Computed values

Formula; Symmetry; System; Functional; Remark; Result
the Al vacancy on Al/Ru-terminated Os2Al3-type Ru2Al3(110); -; ideal cut; r²SCAN + transition-state theory with r²SCAN vibrations; "this method missed its lab check on pure metals' adatoms; its lowest form is Ru vacancy plus Ru on Al's site; this ideal face wouldn't be stable in equilibrium; uses lower magnetic states in which it wasn't relaxed"; "log10 of the defect diffusivity perpendicular to [1̄10] in cm²/s at 300 °C -15.3; log10 of the surface mass-transport diffusivity δD (cm³/s) at 100 °C across [1̄10], stoichiometric crystal -54.0; log10 of the surface mass-transport diffusivity δD (cm³/s) at 300 °C across [1̄10], stoichiometric crystal -38.1; log10 of the surface mass-transport diffusivity δD (cm³/s) at 400 °C across [1̄10], stoichiometric crystal -33.7"
Si adatom on PdSi(100) (MnP prototype, Si-terminated); -; ideal, unreconstructed surface; r²SCAN + transition-state theory with r²SCAN vibrations; "this method missed its lab check on pure metals' adatoms; a lower path may exist; another, rearranged cut of this plane is lower; this ideal face wouldn't be stable in equilibrium"; log10 of the defect diffusivity perpendicular to [010] in cm²/s at 300 °C -7.3
trigonal Ni₂Al₃; P3̄m1; native Ni interstitial; r²SCAN + transition-state theory with r²SCAN vibrations; "this method missed its lab check on diffusion in compounds; a lower path may exist"; log10(D_defect,c / cm² s⁻¹) at 300 °C -43.8
AuAl; P21/m; interstitial Au, cell with β = 92°; RPBE + transition-state theory with r²SCAN vibrations; the same calculation in r2SCAN missed its lab check on diffusion in compounds; log10 of the defect's own diffusion coefficient in cm²/s at 300 °C across (001) -8.8
cubic OsSi; Pm3̄m; Os monovacancy; PBEsol + transition-state theory with r²SCAN vibrations; "the same calculation in r2SCAN missed its lab check on diffusion in compounds; an unusually small prefactor, for which the harmonic approximation is untested"; log₁₀ of the defect's own diffusivity (cm²/s, not multiplied by defect concentration) at 300 °C -42.2
rhombohedral Al₅Mo; R3̄c; complex of one Al atom on an Mo site and one Mo vacancy; RPBE + transition-state theory with r²SCAN vibrations; the same calculation in r2SCAN missed its lab check on diffusion in compounds; log10(D_defect,c / cm² s⁻¹) at 300 °C -36.2
single Rh adatom on the Si-terminated surface of the MnP-type RhSi(001) slab; -; non-reconstructed surface, lowest-γ termination; r²SCAN + transition-state theory with r²SCAN vibrations; "this method missed its lab check on pure metals' adatoms; its lowest form is Si vacancy plus Si adatom plus Rh adatom; a lower path may exist; may depend on the cell's size; this ideal face wouldn't be stable in equilibrium"; "log10 of the defect diffusivity perpendicular to [010] in cm²/s at 300 °C -17.8; log10 of the surface mass-transport diffusivity δD (cm³/s) at 100 °C across [010], stoichiometric crystal -39.0; log10 of the surface mass-transport diffusivity δD (cm³/s) at 300 °C across [010], stoichiometric crystal -29.0; log10 of the surface mass-transport diffusivity δD (cm³/s) at 400 °C across [010], stoichiometric crystal -26.2"
Y adatom on Al-terminated D019 Al3Y(10-11); -; non-reconstructed surface, lowest-γ termination; PBEsol + transition-state theory with r²SCAN vibrations; "the same calculation in r2SCAN missed its lab check on pure metals' adatoms; its lowest form is Y on Al's site plus Al adatom; a lower path may exist; this ideal face wouldn't be stable in equilibrium"; "log10 of the defect diffusivity perpendicular to [010] in cm²/s at 300 °C -14.3; log10 of the surface mass-transport diffusivity δD (cm³/s) at 100 °C across [010], stoichiometric crystal -44.6; log10 of the surface mass-transport diffusivity δD (cm³/s) at 300 °C across [010], stoichiometric crystal -31.8; log10 of the surface mass-transport diffusivity δD (cm³/s) at 400 °C across [010], stoichiometric crystal -28.3"
single vacancy at the (311) surface of face-centered cubic iridium; -; ideal, unreconstructed surface; r²SCAN + transition-state theory with r²SCAN vibrations; this method missed its lab check on pure metals' adatoms; "log₁₀(D∥ / cm² s⁻¹) of the defect at 300 °C, parallel to [01̄1] -18.0; base-10 logarithm of the surface mass-transport coefficient δD in cm³ s⁻¹ in the [01̄1] direction at 100 °C -42.8; base-10 logarithm of the surface mass-transport coefficient δD in cm³ s⁻¹ in the [01̄1] direction at 300 °C -31.1; base-10 logarithm of the surface mass-transport coefficient δD in cm³ s⁻¹ in the [01̄1] direction at 400 °C -27.8"
hexagonal Pd₂Si; P6̄2m; complex of one Pd atom on an Si site and one Si vacancy; RPBE + transition-state theory with r²SCAN vibrations; "the same calculation in r2SCAN missed its lab check on diffusion in compounds; the vibrations may not be converged with the k-points; may not be converged with the cell's size; the crystal distorts easily, so it may depend on the cell; may be far off, as the crystal is nearly unstable"; log10(D_defect,c / cm² s⁻¹) at 300 °C -5.6
cubic RuAl; Pm3̄m; Ru–Al vacancy pair; PBEsol + transition-state theory with r²SCAN vibrations; "the same calculation in r2SCAN missed its lab check on diffusion in compounds; its lowest form is 2 × Ru vacancy plus Ru on Al's site; a lower path may exist; uses lower magnetic states in which it wasn't relaxed; an unusually large prefactor, for which the harmonic approximation is untested"; log₁₀ of the defect's own diffusivity (cm²/s, not multiplied by defect concentration) at 300 °C -21.2
homoepitaxial Al adatom on fcc Al(110); -; ideal, unreconstructed surface; r²SCAN + transition-state theory with r²SCAN vibrations; "this method missed its lab check; this ideal face wouldn't be stable in equilibrium"; log10 of the defect diffusivity perpendicular to [1̄10] in cm²/s at 300 °C -6.6